DFT results

At the r2SCAN+D3(BJ)-ATM level, cadmium metaborate in Cccm (uniaxial strain ∥ [100]: -1.6%) shows a volume of 9.2 Å³ per atom.

At the PBEsol level, GaInLi$_{2}$Se$_{4}$ in I$\bar{4}$ (under uniaxial strain of +3% in the [001] direction, other dimensions fixed) shows a static permittivity of 9.1.

According to PBEsol, CsCdAs in P4/nmm has an energy of formation of -0.42 eV per atom.

At the PET-OMAD-S (machine-learned potential) level, ZnCaSi in P4/nmm shows a bulk modulus of 58 GPa.

At the LDA level, Bi$_{3}$AgS$_{6}$ in P$\bar{1}$ (uniaxial strain ∥ [010]: +1.6%) shows a volume of 23.3 Å³ per atom.

According to rev-vdW-DF2, PbSr$_{4}$Te$_{5}$ in I4/m has a volume of 36.9 Å³ per atom.

According to AM05, B1 aluminum nitride ((001) biaxial strain, ε = -2.4%) has an energy relative to the unstrained cell of 16.67 meV/atom and a mean in-plane stress, positive in tension of -14.06 GPa.

At the HSE06 level, KRbO$_{2}$ in C2/c (uniaxial strain ∥ [001]: +2.25%) shows a volume of 21.0 Å³ per atom.

According to SCAN+rVV10, LiCdBiF6 in P3 has a mean electron mass of 0.95 electron masses.

At the PBEsol level, HgCd3O4 in Pmmm shows a volume of 13.2 Å³ per atom.

According to WC, HgMgS$_{2}$ in R$\bar{3}$m ((0001) biaxial strain, ε = +1%) has a volume of 24.2 Å³ per atom.

At the r2SCAN level, TaTiCN in Pmm2 shows a density of states within about 0.2 eV of the Fermi level of 0.640 states/eV per atom, a mean Fermi velocity of 2.805 10⁵ m/s, a Drude plasma energy (mean over directions) of 3.785 eV and a resistivity times mean free path, ρλ (mean over directions) of 11.43 10⁻¹⁶ Ω m².